Calculated properties

* indium gallium arsenide In₂Ga₃As₅ (#44): MACE-MPA-0 (machine-learned potential) lowest ω_opt(Γ) (< 0 if imaginary) 45.53 cm^-1
* Fe-Pt-Ni compound Fe₅PtNi₄ (#123): DFT-PBEsol lowest ω_opt(Γ) (< 0 if imaginary) 60.17 cm^-1
* In₄NPAs₂ (#8): DFT-PBE lowest ω_opt(Γ) (< 0 if imaginary) 40.44 cm^-1
* GaAlAsSb (#156): DFT-PBE lowest ω_opt(Γ) (< 0 if imaginary) 38.57 cm^-1
* LiAsSe₂ (#12): DFT-PBEsol lowest ω_opt(Γ) (< 0 if imaginary) 67.69 cm^-1
* Ca-Hf-Ir-Zn compound CaHfIrZn (#216): PET-MAD-S 1.6 (machine-learned potential) lowest ω_opt(Γ) (< 0 if imaginary) 75.12 cm^-1
* Ni2Cu3 (C2/m): EAM (force field) lowest ω_opt(Γ) (< 0 if imaginary) 169.9 cm^-1
* Fe-Pt-Pd-Ni compound Fe₃PtPdNi (#38): EAM (force field) lowest ω_opt(Γ) (< 0 if imaginary) 109.4 cm^-1